compound; space group; system; theory; remark; highest optical phonon frequency at Γ [cm⁻¹]
Sc2HfInC; P4/mmm; +1.5% uniaxial strain along [110]; r²SCAN; without LO-TO splitting; 539
TiNb2Si2C5; P3m1; -; GGA-PBEsol; without LO-TO splitting; 778
Ca3SeC3; P-6m2; -2.25% uniaxial strain along [0001]; WC; without LO-TO splitting; 1740
HgB2C8N8; P-3m1; -; rVV10; without LO-TO splitting; 2264
AlLuB2O6; R-3; -; MACE-MPA-0 (machine-learned potential); without LO-TO splitting; 1204
L12 TaRh3; Pm-3m; -; HSE; without LO-TO splitting; 243
Pb7S2Se2Te3; R-3m; -; GGA-PBEsol; without LO-TO splitting; 211
In2Ga6Se7S; P3m1; +0.5% biaxial strain in the (0001) plane; PET-MAD-S 1.6+D3(BJ) (machine-learned potential); without LO-TO splitting; 319
ScPbIO6; P312; -; r²SCAN; without LO-TO splitting; 685
Ag2BaGe2; I4/mmm; -; PET-OMAD-S (machine-learned potential); without LO-TO splitting; 196
TlKS; P3m1; -; PBEsol+D3(BJ); without LO-TO splitting; 230
Mg2SrO3; Immm; -; GGA-PBEsol; without LO-TO splitting; 557